DFT results

Calculations on HfCl4 adsorbed on a full inhibitor layer of (dimethylamino)dimethyl(octyl)silane (bound by SiMe2(nOct)(NMe2) → SiC12H28N* + ½ H2; 1.9 per nm²), less one molecule per cell, on Ru (0001), bare (lateral cell area: 1.57 nm²) with transition-state theory on rev-vdW-DF2//r2SCAN+rVV10 (remark: not checked against measurements; it binds more strongly between the inhibitors; the reference layer relaxed to a lower form; with estimated vibrations) yield a log10(k_des/s⁻¹) for molecular desorption at 150 °C of 12.9. With rev-vdW-DF2//r2SCAN+rVV10, we obtain for the reaction Mo(PhEt)2 → Mo(PhEt)* + PhEt (Mo(PhEt)2 = bis(ethylbenzene)molybdenum) on α-cristobalite SiO2(101) with 4.9 Si-H per nm² (1.63 nm² cell) (remark: r2SCAN+rVV10 missed its lab check on barriers; a lower path may exist; from a constrained structure, not a true saddle) a ΔE‡ (from the adsorbed state) of 2.60 eV and a transition-state energy referenced to the reactants at infinite separation of 2.06 eV. Calculations on the reaction O-H* + HfCp(OMe)3 → O-Hf(OMe)3* + CpH (HfCp(OMe)3 = (cyclopentadienyl)trimethoxohafnium) at a full inhibitor layer of butanethiol (bound by BuSH + OH* → C4H9S* + H2O; 3.3 per nm²), less one molecule per cell, on non-crystalline HfO2 with 6.7 surface OH groups per square nanometer (1.19 nm² supercell, gas pressure 10 Pa) with transition-state theory on rev-vdW-DF2//r2SCAN+rVV10 (remark: not checked against measurements; one patch of a glass that a learned potential made; with estimated vibrations) yield a log10 of the forward rate constant from the adsorbed state (s⁻¹) at 250 °C of -1.6. With r2SCAN+rVV10, we obtain for the reaction Hf(NEtMe)4 → Hf(NEtMe)3* + NEtMe* (Hf(NEtMe)4 = tetrakis(ethylmethylamido)hafnium) on bare TiC(100) surface (lateral cell area: 1.21 nm²) (remark: crowded by its periodic images) a Hf–N separation at the saddle point for the bond that breaks of 3.86 Å, a lower bound on ν_imag of the transition state of 89 cm^-1 and a ZPE contribution to the energy of the transition state measured from the separated reactants of 0.09 eV. With transition-state theory on rev-vdW-DF2//r2SCAN+rVV10, we obtain for the reaction O-H* + MoCl5 → O-MoCl4* + HCl at a full inhibitor layer of (dimethylamino)trimethylsilane (bound by SiMe3(NMe2) + H* → SiC3H9* + C2H7N; 2.3 per nm²) on hydroxylated rutile SnO2(110), with 4.7 terminal OH and 4.7 bridging OH per nm² (1.29 nm² supercell, gas pressure 10 Pa) (remark: not checked against measurements; a higher saddle may lie on the way; from a constrained structure, not a true saddle; sensitive to the slab's thickness; with estimated vibrations) an Arrhenius activation energy at 400 °C, relative to the adsorbed state of 2.13 eV, a log10 of the forward rate constant from the adsorbed state (s⁻¹) at 400 °C of -3.8 and a log10 γ (γ = reaction probability per collision) at 400 °C of -18.9. With transition-state theory on optB88-vdW//r2SCAN+rVV10, we obtain for the reaction C5H13O2Si* + H2O → C5H14O3Si + H* at a full inhibitor layer of trimethoxy(propyl)silane (bound by Si(nPr)(OMe)3 + H* → SiC5H13O2* + CH4O; 1.8 per nm²) on H/O/TiN(111) with a full O layer on the next-layer N sites and an H:O ratio of 1:3, H sitting on O (1.62 nm² supercell, gas pressure 10 Pa) (remark: r2SCAN+rVV10 missed its lab check on layers' densities and losses; other bonds change too; with estimated vibrations) a log10(net TOF / s⁻¹) at 150 °C, without competing reactions of -21.9, a log10(net TOF / s⁻¹) at 250 °C, without competing reactions of -17.6, a log10(net TOF / s⁻¹) at 350 °C, without competing reactions of -14.6 and a log10(net TOF / s⁻¹) at 450 °C, without competing reactions of -12.5. With r2SCAN+rVV10, we obtain for the reaction [C4H9O3P]H* + MoO2Cl2 → [C4H9O3P]MoOCl2(OH)* at a full inhibitor layer of butylphosphonic acid (bound by BuPO3H2 → PC4H10O3* + H*; 2.8 per nm²) on model of the native oxide film on cobalt, wurtzite CoO(0001) with bridging OH at a surface density of 5.7 nm⁻² (lateral cell area: 1.40 nm²) (remark: not checked against measurements; a chelated product may be lower; its electronic state is in doubt) a reaction energy from the separated reactants to the adsorbed products of -1.12 eV. Calculations on MoCl5 adsorbed on a full inhibitor layer of (dimethylamino)trimethylsilane (bound by SiMe3(NMe2) → SiC5H14N* + ½ H2; 1.9 per nm²) on bare Cu(110) (1.08 nm² cell) with transition-state theory on optB88-vdW//r2SCAN+rVV10 (remark: not checked against measurements; the inhibitors move aside, over an unknown barrier; with estimated vibrations) yield an Arrhenius parameter Ea of molecular desorption at 400 °C of 2.68 eV, a log10(k_des/s⁻¹) for molecular desorption at 250 °C of -7.5, a log10(k_des/s⁻¹) for molecular desorption at 400 °C of -1.8 and a log10(k_des/s⁻¹) for molecular desorption at 550 °C of 1.9. With transition-state theory on rev-vdW-DF2//r2SCAN+rVV10, we obtain for (cyclopentadienyl)indium adsorbed on a full inhibitor layer of (dimethylamino)trimethylsilane (bound by SiMe3(NMe2) + H* → SiC3H9* + C2H7N; 2.7 per nm²) on non-crystalline Al2O3 with 7.2 surface OH groups per square nanometer (lateral cell area: 1.11 nm²) (remark: not checked against measurements; one patch of a glass that a learned potential made; the slab has a lower form; with estimated vibrations) an Arrhenius parameter Ea of molecular desorption at 250 °C of 0.35 eV, a log10(k_des/s⁻¹) for molecular desorption at 150 °C of 11.9 and a log10(k_des/s⁻¹) for molecular desorption at 250 °C of 12.8. With transition-state theory on HSE06-D3(BJ)//r2SCAN+rVV10, we obtain for the reaction O-[C6H11]* + Ru(EtCp)2 → O-Ru(EtCp)* + [C6H11]EtCp (Ru(EtCp)2 = bis(ethylcyclopentadienyl)ruthenium) at a full inhibitor layer of 3-hexyne (bound by hexyne + H* → C6H11*; 2.7 per nm²), less one molecule per cell, on amorphous MoO3 with an OH density of 4.1 nm⁻², as a model of native Mo oxide (1.46 nm² supercell, gas pressure 10 Pa) (remark: not checked against measurements; one patch of a glass that a learned potential made; with estimated vibrations) a log10(net TOF / s⁻¹) at 150 °C, without competing reactions of -43.7, a log10(net TOF / s⁻¹) at 250 °C, without competing reactions of -35.5 and a log10(net TOF / s⁻¹) at 350 °C, without competing reactions of -30.0. Calculations on the reaction MoO2(acac)2 → C10H13MoO6* + H* (by C-H scission, with the H going to the surface's N; MoO2(acac)2 = bis(acetylacetonato)dioxomolybdenum) on bare cubic-phase TaN(100) with a distortion (lateral cell area: 1.54 nm²) with rev-vdW-DF2//r2SCAN+rVV10 (remark: not checked against measurements; a structure isn't fully relaxed; its electronic state is in doubt; other bonds change too; the ideal slab's distortion is peculiar to this cell) yield a reaction energy from the separated reactants to the adsorbed products of -6.63 eV. Calculations on H2 adsorbed on a full inhibitor layer of butylphosphonic acid (bound by BuPO3H2 + H* → PC4H10O3* + H2; 5.1 per nm²) on Si(100)-2×1:H, with a single H on every dimer atom (lateral cell area: 1.18 nm²) with optB88-vdW//r2SCAN+rVV10 (remark: r2SCAN+rVV10 missed its lab check on layers' densities and losses) yield a molecular adsorption energy, E(surface + molecule) − E(surface) − E(molecule) of -0.08 eV. With transition-state theory on r2SCAN+rVV10 (no better than guessing on published processes), we obtain for the initial uptake of RuO4 with no inhibitor on bare Ru(0001) versus hydroxylated hexagonal La2O3(0001), with 10.0 OH per nm² (precursor at 10 Pa) (remark: this method missed its lab check on sticking probabilities; first steps on ideal surfaces, not a film's selectivity; the limits are for a further step that takes 1 s or no time; the slab has a lower form; this approach missed its lab check on selectivity; uptake on Ru(0001) may be too high) a minimum log10 ratio of the uptake rate on Ru(0001) to that on La2O3 at 150 °C of 0.0, a minimum log10 ratio of the uptake rate on Ru(0001) to that on La2O3 at 250 °C of 0.1, a minimum log10 ratio of the uptake rate on Ru(0001) to that on La2O3 at 350 °C of 0.5, an upper limit of the log10 uptake-rate ratio Ru(0001)/La2O3 at 150 °C of 8.0, an upper limit of the log10 uptake-rate ratio Ru(0001)/La2O3 at 250 °C of 9.4 and an upper limit of the log10 uptake-rate ratio Ru(0001)/La2O3 at 350 °C of 10.7. With transition-state theory on optB88-vdW//r2SCAN+rVV10, we obtain for the reaction HfCp(OMe)3 → C8H13HfO3* + H* (by C-H scission; HfCp(OMe)3 = (cyclopentadienyl)trimethoxohafnium) at a full inhibitor layer of aniline (bound by aniline → C6H6N* + ½ H2; 2.7 per nm²), less one molecule per cell, on W (110), bare (1.48 nm² supercell, gas pressure 10 Pa) (remark: not checked against measurements; from a constrained structure, not a true saddle; other bonds change too; with estimated vibrations) a log10(net TOF / s⁻¹) at 150 °C, without competing reactions of 4.1, a log10(net TOF / s⁻¹) at 250 °C, without competing reactions of 3.1 and a log10(net TOF / s⁻¹) at 350 °C, without competing reactions of 1.5. With transition-state theory on r2SCAN+rVV10, we obtain for the reaction HfCp2Me2 → Hf(C5H5)2Me* + Me* (HfCp2Me2 = bis(cyclopentadienyl)dimethylhafnium) on Mo (110), bare (1.12 nm² supercell, gas pressure 10 Pa) (remark: this method missed its lab check on sticking probabilities; a higher saddle may lie on the way; a lower path may exist; other bonds change too; the adsorbed molecule has a nearly broken bond) a log10 of the prefactor of the reaction from the adsorbed state in s⁻¹ at 250 °C of 12.2 and a log10 of the forward rate constant from the adsorbed state (s⁻¹) at 250 °C of 12.2.